Simulation summary

formula & case & theory & remark & result \\
\hline
reaction Al(CH$_{3}$)$_{3}$* → Al(CH$_{3}$)$_{2}$* + CH$_{3}$* on Rh(111) precovered with 1.3 acac per nm² & 1.57 nm² cell, acac: acetylacetonate & harmonic transition-state theory on r²SCAN+rVV10//rev-vdW-DF2 & the same calculation in rev-vdW-DF2 missed its lab check on clean surfaces' barriers; the slab's lower magnetic state isn't used; may be too fast, as any rise to the separated fragments isn't counted & log10(k$_{1}$/s⁻¹), forward step, T = 200 °C 12.7; log10(k$_{1}$/s⁻¹), forward step, T = 300 °C 12.7; log10(k$_{1}$/s⁻¹), forward step, T = 400 °C 12.7; log10 of the reactive sticking coefficient at 300 °C, neglecting site blocking by the layer 0.0 \\
the reaction Al(N(CH3)2)2Cl* → Al(N(CH3)2)Cl* + N(CH3)2* on Al-terminated D023-ZrAl3(110) & - & harmonic transition-state theory on r²SCAN+rVV10//rev-vdW-DF2 & the same calculation in rev-vdW-DF2 missed its lab check on barriers & log10(k$_{1}$/s⁻¹), forward step, T = 200 °C 5.8; log10(k$_{1}$/s⁻¹), forward step, T = 300 °C 7.1; log10(k$_{1}$/s⁻¹), forward step, T = 400 °C 8.0; log10 of the reverse rate constant in s⁻¹ at 300 °C, per site at unit coverages 3.6; reactive sticking coefficient at 300 °C (log10) 0.0 \\
the reaction Al(N(CH3)2)(EtCp)* → Al(N(CH3)2)* + (EtCp)* on Al-terminated NiAl(100) & - & harmonic transition-state theory on RPBE//rev-vdW-DF2 & an adsorbate's ring lies on the surface, and has nearly left its metal; the barrier may be far too high, as the top wasn't joined to the reactant; no saddle, as the path falls straight to the products & log10(k$_{1}$/s⁻¹), forward step, T = 200 °C 9.4; log10(k$_{1}$/s⁻¹), forward step, T = 300 °C 10.3; log10(k$_{1}$/s⁻¹), forward step, T = 400 °C 10.9 \\
the reaction CH3OH* → CH3O* + H* on Ru(0001) precovered with 1.3 cod per nm² & 1.59 nm² cell, cod: 1,5-cyclooctadiene & harmonic transition-state theory on rev-vdW-DF2 & this method missed its lab check on clean surfaces' barriers & log10(k$_{1}$/s⁻¹), forward step, T = 200 °C 8.8; log10(k$_{1}$/s⁻¹), forward step, T = 300 °C 9.4; log10(k$_{1}$/s⁻¹), forward step, T = 400 °C 9.9; log10 of the reverse rate constant in s⁻¹ at 300 °C, per site at unit coverages 3.2 \\
reaction Cu(dmap)2* → Cu(CH3N(CH3)CH2C(CH3)O)(dmap)* + H* on Al/Cu-terminated θ-CuAl2(101) & dmap: 1-dimethylamino-2-propoxide & harmonic transition-state theory on RPBE//rev-vdW-DF2 & a bond is so stretched that an adsorbate may be little more than its pieces; the barrier may be far too high, as the path may not begin at the reactant's lowest pose; it probably has a faster way to split & log10(k$_{1}$/s⁻¹), forward step, T = 200 °C -1.3; log10(k$_{1}$/s⁻¹), forward step, T = 300 °C 1.3; log10(k$_{1}$/s⁻¹), forward step, T = 400 °C 3.2; log10 of the reverse rate constant in s⁻¹ at 300 °C, per site at unit coverages 11.8 \\
surface step SiIOCH(CH$_{2}$N(CH$_{3}$)$_{2}$)(CH$_{3}$)* → dmap* + SiI* on the Ni/Si-terminated NiSi(010) surface (axes b < a < c) & dmap: 1-dimethylamino-2-propoxide & harmonic transition-state theory on optB88-vdW//rev-vdW-DF2 & the same calculation in rev-vdW-DF2 missed its lab check on barriers; the saddle has no imaginary mode on a rigid slab & log10(k$_{1}$/s⁻¹), forward step, T = 200 °C 10.8; log10(k$_{1}$/s⁻¹), forward step, T = 300 °C 11.0; log10(k$_{1}$/s⁻¹), forward step, T = 400 °C 11.1; log10 of the reverse rate constant in s⁻¹ at 300 °C, per site at unit coverages 8.5 \\
formation of N$_{2}$* and O* from N$_{2}$O* on the Mo(110) slab with EtCp preadsorbed at a surface density of 2.3 nm⁻² & surface cell area 1.75 nm² & harmonic transition-state theory on r²SCAN+rVV10//rev-vdW-DF2 & the same calculation in rev-vdW-DF2 missed its lab check on clean surfaces' barriers; an adsorbed state may be short-lived; it may split as it lands & log10(k$_{1}$/s⁻¹), forward step, T = 200 °C 12.3; log10(k$_{1}$/s⁻¹), forward step, T = 300 °C 12.5; log10(k$_{1}$/s⁻¹), forward step, T = 400 °C 12.6 \\
reaction Co(acac)2* → Co(CH3C(O)CHC(CH2)O)(acac)* + H* on Si-terminated CoSi2(111) precovered with 2.7 acac per nm² & 1.49 nm² cell, acac: acetylacetonate & harmonic transition-state theory on RPBE//rev-vdW-DF2 & an adsorbed state may be short-lived; the barrier may be far too high, as the path may not begin at the reactant's lowest pose; the surface itself rearranges; the layer rearranges into a higher form than its reference, and a lower one may exist; the search may have missed a lower arrangement of the layer; may be too fast, as any rise to the separated fragments isn't counted; the reactant is unbound in this method, so this means little & log10(k$_{1}$/s⁻¹), forward step, T = 200 °C -13.7; log10(k$_{1}$/s⁻¹), forward step, T = 300 °C -9.1; log10(k$_{1}$/s⁻¹), forward step, T = 400 °C -5.9 \\
cyclo[CCCH$_{2}$CH$_{2}$CCCH$_{2}$CH]* + O* → cyclo[CCCH$_{2}$CH$_{2}$CCCHCH]* + OH* on Ir(100) & - & harmonic transition-state theory on rev-vdW-DF2 & this method missed its lab check on barriers & log10(k$_{f}$/s⁻¹) at 200 °C, per site at unit coverages 4.4; log10(k$_{f}$/s⁻¹) at 300 °C, per site at unit coverages 6.0; log10(k$_{f}$/s⁻¹) at 400 °C, per site at unit coverages 7.1; log10 of the reverse rate constant in s⁻¹ at 300 °C, per site at unit coverages 4.3 \\
reaction Co(acac)2* → Co(CH3C(O)CHC(CH2)O)(acac)* + H* on Co/Si-terminated CoSi(100) precovered with 6.4 Cl per nm² & 1.56 nm² cell, acac: acetylacetonate & harmonic transition-state theory on RPBE//rev-vdW-DF2 & may be too fast, as any rise to the separated fragments isn't counted; the reactant is unbound in this method, so this means little & log10(k$_{1}$/s⁻¹), forward step, T = 200 °C -16.0; log10(k$_{1}$/s⁻¹), forward step, T = 300 °C -11.2; log10(k$_{1}$/s⁻¹), forward step, T = 400 °C -7.8 \\
CH$_{2}$C(CH$_{2}$)N* fragmentation step giving CH$_{2}$CN* + CH$_{2}$* on a HfN(100) slab with an Hf/N mixed termination & - & harmonic transition-state theory on optB88-vdW//rev-vdW-DF2 & the same calculation in rev-vdW-DF2 missed its lab check on barriers & log10(k$_{1}$/s⁻¹), forward step, T = 200 °C -0.7; log10(k$_{1}$/s⁻¹), forward step, T = 300 °C 1.9; log10(k$_{1}$/s⁻¹), forward step, T = 400 °C 3.7; log10 of the reverse rate constant in s⁻¹ at 300 °C, per site at unit coverages 5.0 \\
reaction H2* → 2 H* on Al-terminated γ-TiAl(110) precovered with 4.4 N(CH3)2 per nm² & surface cell area 1.37 nm² & harmonic transition-state theory on optB88-vdW//rev-vdW-DF2 & the same calculation in rev-vdW-DF2 missed its lab check on clean surfaces' barriers; the saddle is mainly another motion than the bond's breaking & log10(k$_{1}$/s⁻¹), forward step, T = 200 °C 3.8; log10(k$_{1}$/s⁻¹), forward step, T = 300 °C 5.0; log10(k$_{1}$/s⁻¹), forward step, T = 400 °C 5.8; log10 of the reverse rate constant in s⁻¹ at 300 °C, per site at unit coverages -4.9; log10 of the reactive sticking coefficient at 300 °C, neglecting site blocking by the layer -6.2 \\
surface reaction Si$_{3}$H$_{8}$* → SiH$_{3}$SiH$_{2}$* + SiH$_{3}$* over Si-terminated tetragonal MoSi$_{2}$(112) pre-covered by 9.7 adsorbed CO per square nanometre & surface cell area 1.24 nm² & harmonic transition-state theory on rev-vdW-DF2 & this method missed its lab check on clean surfaces' barriers; the surface itself rearranges; the layer rearranges into a lower form than its reference; the layer has a lower arrangement that the search missed; counts from the reactant's rearranged layer; may include a further rebuilding of the surface; only an estimate, as no saddle converged & log10(k$_{1}$/s⁻¹), forward step, T = 200 °C -15.8; log10(k$_{1}$/s⁻¹), forward step, T = 300 °C -10.4; log10(k$_{1}$/s⁻¹), forward step, T = 400 °C -6.7 \\
reaction Ti(CH3)2Cp2* → Ti(CH3)2(Cp)* + (Cp)* on Si-terminated C54-TiSi2(111) precovered with 7.7 CH3 per nm² & surface cell area 1.82 nm² & harmonic transition-state theory on RPBE//rev-vdW-DF2 & the surface itself rearranges; only an estimate, as no saddle converged; may be too fast, as any rise to the separated fragments isn't counted; the reactant is unbound in this method, so this means little & log10(k$_{1}$/s⁻¹), forward step, T = 200 °C -15.7; log10(k$_{1}$/s⁻¹), forward step, T = 300 °C -10.2; log10(k$_{1}$/s⁻¹), forward step, T = 400 °C -6.4 \\
reaction Al(CH3CH(CH2)CH3)2I* → Al(CH3CH(CH2)CH3)I* + CH3CH(CH2)CH3* on Al/Cu-terminated η2-CuAl(001) (axes b < c < a) & - & harmonic transition-state theory on RPBE//rev-vdW-DF2 & no saddle was found on the path & log10(k$_{1}$/s⁻¹), forward step, T = 200 °C 12.5; log10(k$_{1}$/s⁻¹), forward step, T = 300 °C 12.7; log10(k$_{1}$/s⁻¹), forward step, T = 400 °C 12.9; log10 of the reverse rate constant in s⁻¹ at 300 °C, per site at unit coverages 8.6; reactive sticking coefficient at 300 °C (log10) -3.2 \\
H atom transfer from adsorbed CH$_{3}$N(CH$_{3}$)CH$_{2}$CH$_{2}$NCH$_{3}$ to the Al-terminated Ni$_{2}$Al$_{3}$(10-11) surface, leaving CH$_{3}$N(CH$_{3}$)CH$_{2}$CH$_{2}$NCH$_{2}$* & - & harmonic transition-state theory on r²SCAN+rVV10//rev-vdW-DF2 & the same calculation in rev-vdW-DF2 missed its lab check on barriers; the barrier may be too low, as DFT didn't follow the whole path & log10(k$_{1}$/s⁻¹), forward step, T = 200 °C 1.9; log10(k$_{1}$/s⁻¹), forward step, T = 300 °C 3.9; log10(k$_{1}$/s⁻¹), forward step, T = 400 °C 5.2; log10 of the reverse rate constant in s⁻¹ at 300 °C, per site at unit coverages 1.4 \\
the reaction Al(EtCp)Cl* → Al(EtCp)* + Cl* on Al/Ru-terminated RuAl(110) & - & harmonic transition-state theory on r²SCAN+rVV10//rev-vdW-DF2 & the same calculation in rev-vdW-DF2 missed its lab check on barriers; an adsorbate's ring lies on the surface, and has nearly left its metal; the slab's lower magnetic state isn't used & log10(k$_{1}$/s⁻¹), forward step, T = 200 °C 7.0; log10(k$_{1}$/s⁻¹), forward step, T = 300 °C 7.9; log10(k$_{1}$/s⁻¹), forward step, T = 400 °C 8.6 \\
TiI4* → TiI3* + I* step on Al-terminated Al3Ti(110) at a CH3CH(CH2)CH3 precoverage of 3.6 nm⁻² & slab cell with a surface area of 1.4 nm² & harmonic transition-state theory on RPBE//rev-vdW-DF2 & it may split as it lands; may be too fast, as any rise to the separated fragments isn't counted; the reactant is unbound in this method, so this means little & log10(k$_{1}$/s⁻¹), forward step, T = 200 °C 0.0; log10(k$_{1}$/s⁻¹), forward step, T = 300 °C 2.2; log10(k$_{1}$/s⁻¹), forward step, T = 400 °C 3.7 \\
Si$_{2}$H$_{6}$(ads) → SiH$_{3}$SiH$_{2}$(ads) + H(ads) on Ni-terminated δ-Ni$_{2}$Si(100) (axes b < a < c), Si-precovered at 13.4 nm⁻² & surface cell area 1.05 nm² & harmonic transition-state theory on rev-vdW-DF2 & this method missed its lab check on clean surfaces' barriers; the surface itself rearranges & log10(k$_{1}$/s⁻¹), forward step, T = 200 °C 7.2; log10(k$_{1}$/s⁻¹), forward step, T = 300 °C 8.0; log10(k$_{1}$/s⁻¹), forward step, T = 400 °C 8.6; log10 of the reverse rate constant in s⁻¹ at 300 °C, per site at unit coverages -3.1; reactive sticking coefficient at 300 °C (log10) -3.4 \\